First-principles data

transition state in the aqueous oxidation of the Si-B bond of Si(OH)3-BH3⁻ (a cluster model of boron-doped silicon) by HO2⁻, 3 further explicit waters, etchant at 1 mol/L, one-step oxidation; at this point: Si-O forms, B-O forms, Si-B breaks, O-O breaks and H transfer | B3LYP-D4/C-PCM (remark: continuum solvation is poor at so high a charge) | distance between the central Si and the leaving B: 2.094 Å | imaginary frequency magnitude: 529 cm-1 | silicon–oxygen separation along the forming bond: 1.788 Å | angle between the forming bond and the leaving-group bond: 80 degrees
the second transition state in the aqueous cleavage of the Si-B bond of SiF3-BH3⁻ (a cluster model of boron-doped silicon) by F⁻, 3 further explicit waters, etchant at 1 mol/L, associative path; at this point: H transfer | B3LYP-D4/C-PCM (remark: continuum solvation is poor at so high a charge) | distance between the central Si and the leaving B: 2.050 Å | imaginary frequency magnitude: 1098 cm-1
the third transition state in the aqueous cleavage of the Si-B bond of SiF3-BH3⁻ (a cluster model of boron-doped silicon) by water, 3 further explicit waters, in pure water, associative path; at this point: Si-B breaks | B3LYP-D4/C-PCM | distance between the central Si and the leaving B: 2.498 Å | imaginary frequency magnitude: 122 cm-1